First-principles data

Compound & Symmetry & Case & Theory & Remark & Result \\
\hline
monoclinic Al4SbPAs2 & Pm & - & HSE06@PBE & - & calculated E_g (direct) 1.329 eV \\
HfZrO4 & P-4m2 & +2.25% shear strain between [110] and [001] & PBE & doubtful & direction-averaged hole mass m_h (harmonic mean) 1.326 mₑ \\
trigonal ZrSiO4 & P-3m1 & - & PBE & - & calculated E_g (direct) 3.971 eV \\
rock-salt TiN & Fm-3m & +1.5% uniaxial strain along [111] & PET-OMAD-S (machine-learned potential) & without LO-TO splitting & top zone-centre optical mode 529 cm⁻¹ \\
rhombohedral H2ZrTeO6 & R-3 & - & mBJ & - & CBM effective mass 1.04 mₑ \\
GeSe & - & sheet & PBE & - & ionisation energy 4.56 eV \\
3C-SiC & - & - & revPBE & doubtful: it includes the strain energy of another functional's geometry & energy relative to the P63mc phase 0.51 meV per atom \\
trigonal Sn3Ge5 & P3m1 & at 1 GPa & GFN1-xTB (tight binding) & - & volume per atom 27.1 Å³ per atom \\